Calculated properties

Be on Si's site in diamond cubic Si (Fd-3m) (charge -2) was studied in DFT (r2SCAN) (remark: such values missed their lab check; one k-point can split like atoms by about 0.3 eV; the frozen core may make Si's shifts 10 to 20% too large), where its initial-state Si 2p binding-energy shift from the perfect crystal (mean over 4 atoms 2.2 Å from the defect's centre) equals -1.23 eV and its initial-state Si 2p binding-energy shift from the perfect crystal (mean over 12 atoms 3.8 Å from the defect's centre) equals -0.65 eV.